Calculated properties

Within r2SCAN on HSE06 geometries, a fluorine–cadmium defect pair (F_N–Cd_Ga) in wurtzite GaN (P6_3mc, hexagonal) (charge 0, spin 1/2, about C1 symmetry, nucleus: Ga with 4 N at 1.93 to 1.96 Å, 3.12 Å from the atom with the most spin) (remark: this charge is never the stable one; the isotropic part lacks core polarization; in a test radical the isotropic part was over 25% off the all-electron value) is found to have an isotropic hf interaction constant a of ⁶⁹Ga of 92.3 MHz and an axial hyperfine coupling constant b of ⁶⁹Ga (with A∥ = a + 2b) of 3.60 MHz.
Within DD-PBE0 on HSE06 geometries, a lithium–carbon defect pair (Li_Ga–C_O) in beta-Ga2O3 (charge +1, spin 1/2, on the Ga site with 6 O at a mean 2.00 Å and the O site with 4 Ga at a mean 2.01 Å, about Cs symmetry, nucleus: Ga with 3 O at 1.83 to 1.84 Å and 1 C at 2.01 Å, 2.01 Å from the atom with the most spin) (remark: this charge is never the stable one; the isotropic part lacks core polarization) is found to have an isotropic hf interaction constant a of ⁶⁹Ga of 388 MHz and an axial hyperfine coupling constant b of ⁶⁹Ga (with A∥ = a + 2b) of 18.5 MHz.
Within DD-PBE0 on HSE06 geometries, an iron interstitial (Fe_i) in zinc-blende GaAs (charge +1, spin 3/2, about C3v symmetry, nucleus: Ga with 4 As at 2.41 to 2.53 Å and 1 Fe at 2.56 Å, 2.56 Å from the atom with the most spin, mean of 3 alike) (remark: the isotropic part lacks core polarization) is found to have an isotropic hf interaction constant a of ⁶⁹Ga of -18.5 MHz and an axial hyperfine coupling constant b of ⁶⁹Ga (with A∥ = a + 2b) of -1.38 MHz.